compound; symmetry; system; functional; remark; result
LaInCuTeSe2; Pm, #6; -; GGA-PBEsol; -; formation energy -0.82 eV/atom
GdPtSi; I4_1md, #109; -; r²SCAN; -; formation energy -1.23 eV/atom
Ga7AlN8; Cm, #8; external pressure of 6 GPa; GGA-PBEsol; -; electron effective mass 0.20 m_e
Ta6W5Co; Immm, #71; -; HSE; -; calculated band gap 0.00 eV
Al5As4Sb; I-4, #82; -; HSE; -; elastic Debye temperature 377.9 K
Tl2LiMnH6; P-3m1, #164; external pressure of 4 GPa; GGA-PBEsol; -; magnetic moment 0.20 μB/atom
ZrCdAl2; P4/mmm; -; vdW-DF2; -; "density of states within about 0.2 eV of the Fermi level 0.300 states/eV per atom; mean Fermi velocity 7.204 10⁵ m/s; shear modulus (Hill average) 50.24 GPa; Young's modulus (Hill average) 124.7 GPa; elastic constant C11 142.8 GPa; elastic constant C12 54.76 GPa"
S2As2O9; P2_1/c, #14; external pressure of 1 GPa; LMBJ; -; electron effective mass 1.82 m_e
Mn2GeBr6; P-31m, #162; P-31m ordered phase, 67% dissimilar pairs; revM06; -; magnetic moment 1.11 μB/atom
MnPd5Si; P4/mmm, #123; -; MS1; doubtful: it includes the strain energy of another functional's geometry; formation energy -0.54 eV/atom
ZrPo; P63/mmc; -; HSE; -; lowest optical phonon at the zone centre (negative if imaginary) 95.39 cm⁻¹
Zn2LaBiO6; R-3, #148; +3.6% [11-20]/[1-100] shear strain; HSE; -; "mean distance to the nearest neighbour 2.047 Å; shortest distance from La to its first shell of neighbours 2.412 Å; longest distance from La to its first shell of neighbours 2.451 Å"
RbPbRhF6; F-43m; on the lattice of RbBaRhF6; GGA-PBEsol; -; calculated band gap 1.66 eV
ZrB12; Fm-3m, #225; -; WC; -; density of states within about 0.4 eV of the Fermi level 0.101 states/eV per atom
CuGe4Se3Te2; I4mm; -; GGA-PBEsol; -; formation energy -0.09 eV/atom
Mg2In2O5; P6_3/mmc, #194; -; GGA-PBEsol; doubtful; hole mass (harmonic mean over directions) 3.379 m_e